DFT results

amorphous In-Zn oxide (In:Zn = 1:5), Zn atom (bonded to 5 O; 2.59 Å from the defect) at interstitial H (charge -1; as a hydroxyl; nearest metals Zn at 2.4 Å, Zn at 2.4 Å, Zn at 2.4 Å, Zn at 2.6 Å and Zn at 2.7 Å); HSE06 on r2SCAN geometries (remark: such values missed their lab check; a learned potential made the glass; metals trap two of the electrons, and in HSE06 such forms are almost never as stable as charge +1; includes a lasting rearrangement of the glass); quadrupole coupling C_Q of ⁶⁷Zn 17.9 MHz